First-principles data

DFT-PBEsol predicts that Ni7AgB4 (Imma) (middle pair) has a density of states within about 0.4 eV of the Fermi level of 0.592 states/eV per atom and an interaction energy of the pair (negative for attraction) of -0.184 eV.

DFT-PBEsol gives a neutral vacant Zr site (site 1 of 2) in Zr₄Hf₃N₇ (R3) (28 atoms per supercell) a density of states within about 0.4 eV of the Fermi level of 0.247 states/eV per atom.

rVV10 gives PtZrS₃Te (P3m1) a density of states within about 0.4 eV of the Fermi level of 0.272 states/eV per atom.

DFT-r2SCAN gives RuCoCu2Al6 (P3m1) a density of states within about 0.4 eV of the Fermi level of 0.375 states/eV per atom.

DFT-r2SCAN predicts that Ag at the Mg position in Au₄MgCa₂Sr (R3̄m) (on 1 of 4 sublattice sites) has a density of states within about 0.4 eV of the Fermi level of 0.482 states/eV per atom.

DFT (LDA) gives Au at the Co position in CoFe₅Mn₂ (I4/mmm) (on 1 of 4 sublattice sites) a density of states within about 0.4 eV of the Fermi level of 1.387 states/eV per atom, a spin polarisation near the Fermi level of 24.59 %, a net spin moment of the cell of 54.97 μB and a largest spin moment on one atom of 2.053 μB.

DFT-r2SCAN predicts that PtB (Fmmm) has a density of states within about 0.4 eV of the Fermi level of 0.110 states/eV per atom.

DFT-PBEsol predicts that rhombohedral BiBaO₃ has a density of states within about 0.4 eV of the Fermi level of 0.073 states/eV per atom.

HISS predicts that a neutral vacant Sc site (13-fold site) in Ga₂AgSc₈ (C2/m) (33 atoms per supercell) (remark: doubtful: a label or description may not fit the structure that was computed) has a density of states within about 0.4 eV of the Fermi level of 0.718 states/eV per atom.

DFT-PBEsol predicts that Ca2Cu4Zn3Al (P-4m2) has a density of states within about 0.4 eV of the Fermi level of 0.449 states/eV per atom.

DFT-PBEsol gives InAu₃Sb (P3m1) a density of states within about 0.4 eV of the Fermi level of 0.334 states/eV per atom.

vdW-DF3-opt1 predicts that Sb at the Sn position (site 2 of 3) in Sn₄Cu₃PdLa₂ (C222) (on 1 of 12 sublattice sites) has a density of states within about 0.4 eV of the Fermi level of 0.436 states/eV per atom.

AM05+U predicts that Sr4RuFeO8 (Cmmm) has a density of states within about 0.4 eV of the Fermi level of 0.249 states/eV per atom, a spin polarisation near the Fermi level of 73.92 % and a largest spin moment on one atom of 4.227 μB.

DFT-PBEsol gives Fe substituting for Cr in β-Cr2N (P-31m) (5.56% Fe) a density of states within about 0.4 eV of the Fermi level of 1.065 states/eV per atom, a spin polarisation near the Fermi level of -1.90 %, a net spin moment of the cell of 1.254 μB and a largest spin moment on one atom of 1.246 μB.

DFT-r2SCAN gives Ni at the Au position (site 1 of 3) in Cu₃Au₅ (Cmmm) (on 1 of 20 sublattice sites) a density of states within about 0.4 eV of the Fermi level of 0.313 states/eV per atom.

r2SCAN+D3(BJ) predicts that VLiRb₂Cl₆ (R3̄m) has a density of states within about 0.4 eV of the Fermi level of 0.200 states/eV per atom, a spin polarisation near the Fermi level of 100 % and a largest spin moment on one atom of 1.840 μB.

HISS gives Mn at the Ta position (next to 8 Nb) in Nb₅Ta₄ (P3̄m1) (on 1 of 16 sublattice sites) a density of states within about 0.4 eV of the Fermi level of 1.041 states/eV per atom.

DFT-HSE06 predicts that Ga₃MgCa₄ (P4/mmm) has a density of states within about 0.4 eV of the Fermi level of 0.380 states/eV per atom.

DFT-HSE06 gives Sn at the Al position in L21 AlCu₂Ti (on 1 of 8 sublattice sites) a density of states within about 0.4 eV of the Fermi level of 0.347 states/eV per atom.

DFT-PBEsol predicts that Cd at the Ag position in Ag₂LaMg (P6₃/mmc) (on 1 of 16 sublattice sites) has a density of states within about 0.4 eV of the Fermi level of 0.707 states/eV per atom.

DFT-r2SCAN gives Cd at the Pd position (site 2 of 3) in Pd₃Ca₄Sb₈ (P4̄m2) (on 1 of 6 sublattice sites) a density of states within about 0.4 eV of the Fermi level of 0.599 states/eV per atom.

DFT-HSE06 predicts that Pt at the Ni position (next to 1 Ge, 3 Ni, 6 Ru and 4 Si) in Ni₅Ru₂Ge₂Si₂ (P3m1) (on 1 of 15 sublattice sites) has a density of states within about 0.4 eV of the Fermi level of 0.307 states/eV per atom.

DFT-r2SCAN predicts that Sb at the Ta position in Pd₂Ta (Immm) (on 1 of 9 sublattice sites) has a density of states within about 0.4 eV of the Fermi level of 0.556 states/eV per atom.

DFT-PBEsol predicts that a neutral vacant Al site (next to 8 Al, 2 Cu and 2 Ta) in Al₆CuTa (P4/mmm) (32 atoms per supercell) has a density of states within about 0.4 eV of the Fermi level of 0.472 states/eV per atom.

DFT (LDA) gives Ga at the Sb position (4-fold site) in Cu₄PdSr₂Sb₃ (C222) (on 1 of 9 sublattice sites) a density of states within about 0.4 eV of the Fermi level of 0.306 states/eV per atom.

DFT-PBEsol gives a neutral vacant Rh site (10-fold site) in SnRhHf (P6̄2c) (36 atoms per supercell) a density of states within about 0.4 eV of the Fermi level of 0.382 states/eV per atom.

MGGAC gives a neutral vacant C site in InZr₄C₂Se (P6̄m2) (32 atoms per supercell) a density of states within about 0.4 eV of the Fermi level of 0.351 states/eV per atom.

rVV10 gives a neutral Zr vacancy (next to 3 Se and 3 Te) in ZrPtSe2Te2 (P3m1) (36-atom cell) a density of states within about 0.4 eV of the Fermi level of 0.385 states/eV per atom.

r2SCAN+D3(BJ) gives InAuMg (F4̄3m) (remark: doubtful) a density of states within about 0.4 eV of the Fermi level of 0.414 states/eV per atom.

DFT-PBEsol gives W₇Mo₂Nb₁₂Hf₇C₂₁ (P1) (mid pair) a density of states within about 0.4 eV of the Fermi level of 0.330 states/eV per atom.

DFT-r2SCAN gives a neutral Ag vacancy (4-fold site) in BaAg2Al2 (P4/nmm) (30-atom cell) a density of states within about 0.4 eV of the Fermi level of 0.526 states/eV per atom.

DFT-HSE06 gives Ag₅Pd₂ (P1̄) a density of states within about 0.4 eV of the Fermi level of 0.218 states/eV per atom.